Computed values

1. bcc-Mo Σ17(530)[001] STGB (solute: H), interstitial, 3.46 solute atoms per nm²: r2SCAN + Landauer transport (remark: this method missed its lab check on pure metals' clean boundaries; the solute changed the boundary's structure; may not be converged) solute-induced increase in specific grain boundary resistance -0.017 fΩ m², specific resistance (resistance × area) 0.843 fΩ m², mean electron reflectivity 50.3 %, G/A (Landauer) 0.5961 ×10¹⁵ S/m²
2. vacancy of S beside a vacancy of S in the same plane in free-standing monolayer MoSSe (Janus 2H): r2SCAN+rVV10 (remark: the same atoms are lower as another defect; such values missed their lab check) trap level E_t − E_v (0/1+) -0.07 eV, trap depth E_c − E_t (0/1+) 1.74 eV, position of the +1/0 defect transition level relative to E_vac -5.95 eV, trap level E_t − E_v (1-/0) 1.42 eV, trap depth E_c − E_t (1-/0) 0.25 eV, position of the 0/-1 defect transition level relative to E_vac -4.46 eV
3. P impurity at the coincidence-matched Ru(0001)/Ta(110) (bcc) heterointerface, one solute atom per 0.76 nm², matched at 6:5 surface cells, rotated by 19.5°, Ta strained by 0.2% and -1.8%: RPBE (remark: not checked against measurements; an idealized interface, with no sites tried inside the Ta) energy change on moving the solute from a substitutional site in bulk Ru to the most stable segregation site -1.15 eV
4. gas-phase dissociative electron attachment e⁻ + GaMeF → GaMe + F⁻: B2GP-PLYP-D3(BJ)//ωB97X-D3(BJ) (remark: not checked against measurements) thermochemical threshold at 0 K 0.70 eV
5. Si(100)(2×1) with 0.5 ML OH and 0.5 ML H paired on each dimer, with OH confined to one side of the row, C atom (in C4F5; bonded to 2 C and F) of reacted hexafluorobutadiene (split into C4F5 (on Si) and F (on Si)), coverage 0.85 per nm²: HSE06 ΔSCF on r2SCAN+rVV10 geometries (remark: its lab check passed, but had no case like this; other products may be lower) binding energy E_b of the carbon 1s level with respect to the vacuum level of the surface without adsorbates (calibrated to one measured line) 292.31 eV
6. Ge–O scission by HF(aq) + H3O⁺(aq) in the GeF3-OSiH3 cluster representing the oxide of SiGe, 3 further explicit waters, etchant at 1 mol/L, its parts already together, associative path: ωB97M-V/SMD//B3LYP-D4 (remark: this method missed its lab check; the vibrations don't confirm a saddle) relative Gibbs energy of TS4 (Ge-O bond breaking, 25 °C, separated reactants set to zero) 7.7 kJ/mol
7. decomposition of chemisorbed or physisorbed AlH3F to surface-bound AlH3 and F on Al/Ir-terminated IrAl(110): harmonic transition-state theory on rev-vdW-DF2 (remark: this method missed its lab check on barriers) log₁₀ of the forward rate constant k_f (s⁻¹) at 200 °C -0.4, log₁₀ of the forward rate constant k_f (s⁻¹) at 300 °C 2.0, log₁₀ of the forward rate constant k_f (s⁻¹) at 400 °C 3.7
8. Si–O bond cleavage in SiF3-OSi(OH)F2 (a cluster model of SiO2) by HF2⁻ in aqueous solution, 3 further explicit waters, etchant at 1 mol/L, associative path: PBE0-D3(BJ)/SMD//B3LYP-D4 (remark: this method missed its lab check) Δ‡G at 25 °C (greatest increase from the reactants or any preceding local minimum) 23.1 kJ/mol, log10 k (Eyring, per bond, k in s⁻¹, 25 °C, 1 M etchant) 8.7
9. hydrogen interstitial defect in a-Ga-Zn-O, Ga/Zn = 1/5, mean over sites: HISS (remark: a learned potential made the glass; not checked against measurements; leaves out levels buried in the valence band, so may be too shallow; some of its traps are shallow in r2SCAN, and may ionise in a larger cell) filled Kohn-Sham defect level relative to the conduction band minimum (charge -1, as a hydroxyl beside two trapped electrons) -1.53 eV
10. cubic wolfram (W) (Im-3m, #229), self-supporting film (orientation (110), thickness 0.9 nm), 4 atomic layers, 300 K, current along [1-1-1]: RPBE on rescaled r2SCAN geometries (remark: not checked against measurements) width-normalised Sharvin conductance G_Sh/W 15.1 G₀/nm, ballistic Landauer conductance per cross-sectional area G/A 1.29 ×10¹⁵ S/m², Sharvin conductance per unit area relative to the bulk value 1.50, relative conductivity σ/σ_bulk (constant-τ approximation, same τ for both) 1.19
11. gaseous AlClI⁺, cation of: chloroiodoaluminium: ωB97M-V//ωB97X-D3(BJ) spin multiplicity of the ground state 1
12. bare Ru(0001), reaction Hf(NEtMe)4 → C12H31HfN4* + H* (by C-H scission; Hf(NEtMe)4 = tetrakis(ethylmethylamido)hafnium) at a full inhibitor layer of butanethiol (bound by BuSH → C4H9S* + ½ H2; 5.7 per nm²), less one molecule per cell,, 1.57 nm² cell: r2SCAN+rVV10 reacting C-H distance at the transition state 1.71 Å, reacting H-Ru distance at the transition state 1.69 Å, reacting C-Ru distance at the transition state 2.42 Å
13. cubic iridium (Ir) (Fm-3m, #225), self-supporting film (orientation (111), thickness 2.22 nm), 10 atomic layers: PBEsol on rescaled r2SCAN geometries (remark: not checked against measurements) energy per atom relative to the bulk crystal at 0 K 0.213 eV atom⁻¹, energy relative to bulk, normalised to the nominal surface area (T = 0 K) 2.68 J m-2
14. zinc-blende AlAs (F-43m), interstitial B, charge +1, no free-carrier scattering, 1e20 defects/cm³: HSE06 (partly with r2SCAN force constants) + T-matrix and Boltzmann transport (remark: the same calculation in r2SCAN missed its lab check on dopants that give free carriers; the defect's scattering is probably a little low; from a small supercell, whose images affect the defect strongly) lattice thermal conductivity reduction at 300 K 68 %, defect contribution to the thermal resistivity at 300 K 21 m K/kW
15. F-covered monoclinic ZrO2(-111), 18.0 F atoms/nm², reaction ZrCl4* → Zr vacancy + ZrCl4(g) at a top Zr atom (originally bonded to already come out onto the surface, 6.4 Å from its site, and has 6 F), in a rebuilt form of the surface, 1.33 nm² cell: ωB97M-V//r2SCAN+rVV10 (remark: not checked against measurements; a state may be metastable; the surface has many rebuilt forms, and lower ones may exist; the surface is metastable, as it has a lower form) E_des of the etch product 2.18 eV
16. bare monoclinic ZrO2(-111), ordered monolayer of the sulfonic acid C12H26O3S (R-SO3H → RSO3* + H*, R = dodecyl, H* on a surface anion), 4.51 molecules per nm², 2 per cell: rev-vdW-DF2 number of gauche torsions along the tails, N_g 0 per cell, mean molecule–substrate bond count 1.5 per molecule, mean bonding distance between oxygen in the molecule and zirconium in the surface 2.20 Å